DFT results

tetragonal NiZn3 (I4/mmm), (112) face, spin-unpolarized by DFT (r2SCAN) => work function 4.7 eV
monoclinic ScZr5N6 (C2/m), (131) face by DFT (r2SCAN) => work function 2.0 eV
Hf2TiOs2Pd2 (I4/mmm), (001) surface by DFT-PBEsol => work function 4.9 eV
BaGdO2 (R-3m), (0001) surface by DFT (r2SCAN) => work function 2.6 eV
Rh2Pd6ZnIn7 (Fd-3m), (211) surface by r²SCAN+rVV10 => work function 4.5 eV
hexagonal TiMoN2 (P63/mmc), (10-13) face by DFT (r2SCAN) => work function 3.6 eV
rhombohedral MgTi2O3 (R-3m), (01-15) face by DFT (r2SCAN) => work function 2.5 eV
trigonal Na2Ni3Ge4 (P-3m1), (0001) face, spin-unpolarized by r²SCAN+rVV10 => work function 2.7 eV
rhombohedral Zr2W3Re (R-3m), (02-21) face by DFT (LDA) => work function 4.5 eV
C15 YCo2, (111) face by DFT (r2SCAN) => work function 2.6 eV
tetragonal Ba5Ge3 (P4/ncc), (112) face by DFT (r2SCAN) => work function 1.9 eV
Ir2GeSb (P21/m), (001) surface by DFT (r2SCAN) => work function 4.9 eV
Ru2TiSb (I4/mmm), (112) surface by DFT (r2SCAN) => work function 4.2 eV
hexagonal La3Nd2Ge3 (P63/mcm), (11-22) face by DFT (r2SCAN) => work function 3.0 eV
Y2Sc3O7 (C2/m), (20-3) surface by DFT (r2SCAN) => work function 3.2 eV
Sr2IrSbO6 (P21/c), (101) surface by DFT (r2SCAN) => work function 3.3 eV